- distorted-rutile niobium dioxide [I4<sub>1</sub>/a], P = 1.5 GPa: HSE06 lattice constant a 13.68 Å, lattice constant c 5.930 Å, density 5.982 g/cm³, mean distance to the nearest neighbour 1.944 Å, shortest distance from O to its first shell of neighbours 1.911 Å, longest distance from O to its first shell of neighbours 2.162 Å; vs experiment: NbO2 (tetragonal, I41/a) at ambient pressure: density = 5.9 g/cm³ (theoretical density); NbO2 (tetragonal, distorted rutile superstructure, I41/a) at ambient pressure: a = 13.71, c = 5.985 Å (X-ray diffraction)
- Ru<sub>6</sub>Mo [C2/m], (001) biaxial strain, ε = -1.6%: r²SCAN lattice constant a 8.417 Å, lattice constant b 3.746 Å, lattice constant c 6.129 Å, density 12.20 g/cm³, mean distance to the nearest neighbour 2.646 Å, shortest distance from Mo to its first shell of neighbours 2.666 Å